Simulation summary

Formula  Space group  Functional  Formation energy [eV/atom]
GaNiV  I4mm  r2SCAN+rVV10  -0.29
Mg2SSe3TeZn3  Cm  r²SCAN  -1.02
GeLu3Se2  Immm  r²SCAN  -1.66
Co3FeMg2Sc6  I4mm  GGA-PBEsol  -0.24
CaAlSiN3 (CASN)  P2_1  r2SCAN+rVV10  -1.58
SnMoSe4  Cm  r2SCAN+rVV10  -0.31
B2CLaRh2  I4/mmm  HSE  -0.72
CaLu2AlO  P4/mmm  r²SCAN  -1.39
Ag2AuCl6Cs3  C2/m  BEEF-vdW  -1.33
F6WYb  Fm-3m  OFR2  -2.95
GaAl4As5  Imm2  N12  -0.33
CaLaPb6  Fm-3m  r²SCAN  -0.48
HfPtPd2  P4/mmm  HSE  -1.12
Hg6S2Se5Zn  R3m  MACE-MPA-0+D3(BJ) (machine-learned potential)  -0.25
HgS3SeZn3  Amm2  MACE-MPA-0 (machine-learned potential)  -0.62
AsAuCO  P2_1/m  r2SCAN+D3(BJ)  -0.05